First-principles data

Compound & Space group & System & Method & Result \\
\hline
Sc3Rh & Pnma & (100) surface, 9.8 Å film & PET-OMat-S (machine-learned potential) & surface energy γ 1.25 J/m^2 \\
yttrium platinum arsenide (Y$_2$PtAs$_2$) & - & (11-20) film, about 8 Å thick (on the ordered crystal's own axes) & HSE06 & computed minimum direct energy gap 0.414 eV \\